Simulation summary

MoScSbO6 in P21 by r2SCAN+rVV10 (remark: the magnetic order is undecided) => max. atomic moment 0.08 Bohr magnetons, spontaneous magnetization 0.00 T, abs(P(EF)) 3 %, energy of the lowest non-ferromagnetic order relative to the ferromagnetic state 0.0 meV per magnetic atom
MoTiCrO6 in P21/c by r2SCAN+U => max. atomic moment 2.42 Bohr magnetons, spontaneous magnetization 0.50 T, energy of the lowest non-ferromagnetic order relative to the ferromagnetic state 2 meV per magnetic atom
Tc4Li2O9 in C2/c by DFT (r2SCAN) => max. atomic moment 1.33 Bohr magnetons, spontaneous magnetization 0.00 T, energy of the lowest non-ferromagnetic order relative to the ferromagnetic state -181 meV per magnetic atom
RhBi6O12 in R-3 by DFT (r2SCAN) => max. atomic moment 0.95 Bohr magnetons, spontaneous magnetization 0.00 T, energy of the lowest non-ferromagnetic order relative to the ferromagnetic state -61.4 meV per magnetic atom